First-principles data

With optB88-vdW, we obtain for Ca2Ge3InIr4 [C222, #21] a density of electronic states g(E) within roughly 0.4 eV on either side of the Fermi level of 0.427 states/eV per atom.

With HSE06, we obtain for the (001) surface of Pd2InSb [P21/c] (12.3 Å film) (remark: doubtful: it includes the strain energy of another functional's geometry) a specific surface energy of 1.19 J m⁻².

Calculations on CaCu4Zn4 [I4/m, #87] with PBEsol yield a softest optical mode frequency at q = 0 (negative if unstable) of 41.51 1/cm.

Calculations on HgMoNi2 [P4/mmm, #123] with r2SCAN yield a density of electronic states g(E) within roughly 0.4 eV on either side of the Fermi level of 0.734 states/eV per atom, a G_VRH of 63.30 GPa, a VRH-averaged elastic modulus E of 169.7 GPa, a second-order elastic constant C11 of 297.2 GPa, a second-order elastic constant C12 of 123.0 GPa and a second-order elastic constant C13 of 140.2 GPa.